Simulation summary

CuPt-ordered Ga0.5Al0.5As (11-20) (R3m), 4.1 Å slab
functional: DFT (PBE)
mean nearest-neighbour (NN) spacing: 2.426 Å
slab thickness between the outermost nuclei: 2.528 Å
minimum distance between any two atoms: 2.420 Å

Ag2CuSn (Pmmn), (100) surface, 4.7 Å film
functional: DFT (PBE)
mean nearest-neighbour (NN) spacing: 2.814 Å
slab thickness between the outermost nuclei: 2.603 Å
minimum distance between any two atoms: 2.807 Å

Cu3Au-type TiZn3 (111), 17.8 Å slab
functional: DFT (PBEsol)
mean nearest-neighbour (NN) spacing: 2.675 Å
slab thickness between the outermost nuclei: 15.55 Å
minimum distance between any two atoms: 2.614 Å

trigonal Nb2Mn (0001) (P-3m1), 14.2 Å slab
functional: DFT (PBE)
remark: doubtful
mean nearest-neighbour (NN) spacing: 2.646 Å
slab thickness between the outermost nuclei: 12.89 Å
minimum distance between any two atoms: 2.592 Å

WMoSe4 (Pmmn), sheet, 2 layers
functional: PBE+D3(BJ)
mean nearest-neighbour (NN) spacing: 2.531 Å
thickness between the outermost atoms: 9.751 Å
average interlayer distance d: 6.391 Å

orthorhombic ordered WS1.5Te0.5 (Pmc21), two-dimensional structure, 1-layer slab
functional: r²SCAN+D3(BJ)
mean nearest-neighbour (NN) spacing: 2.455 Å
thickness between the outermost atoms: 3.498 Å
length of lattice vector a: 3.261 Å
unit-cell edge length b: 5.609 Å

TiNbO4, slab cut parallel to the (100) plane, thickness ≈ 10 Å, indexed as {110} in the underlying tetragonal cell, Se substituted for the outermost O
functional: DFT (PBEsol)
mean nearest-neighbour (NN) spacing: 2.021 Å
thickness between the outermost atoms: 10.88 Å
substituent–host nearest-neighbor distance in the film: 2.510 Å

stishovite (SiO2) (P42/mnm), (001) surface, 8.1 Å film
functional: DFT (PBE)
mean nearest-neighbour (NN) spacing: 1.705 Å
slab thickness between the outermost nuclei: 7.018 Å
minimum distance between any two atoms: 1.669 Å

rhombohedral BiGaO3 (11-20) (R3c), 8.3 Å slab
functional: DFT (PBEsol)
mean nearest-neighbour (NN) spacing: 1.933 Å
slab thickness between the outermost nuclei: 7.829 Å
minimum distance between any two atoms: 1.801 Å

tetragonal Ta2Co (101) (I4/mcm), 7.7 Å slab
functional: DFT (PBE)
mean nearest-neighbour (NN) spacing: 2.495 Å
slab thickness between the outermost nuclei: 6.160 Å
minimum distance between any two atoms: 2.411 Å

Mg5ZnO6 (Cmmm), (010) surface, 19.0 Å film
functional: DFT (PBEsol)
mean nearest-neighbour (NN) spacing: 2.100 Å
slab thickness between the outermost nuclei: 17.04 Å
minimum distance between any two atoms: 2.084 Å

Hf3S5Se (Cm), sheet, 2 layers
functional: PBE+D3(BJ)
mean nearest-neighbour (NN) spacing: 2.549 Å
thickness between the outermost atoms: 8.962 Å
average interlayer distance d: 5.863 Å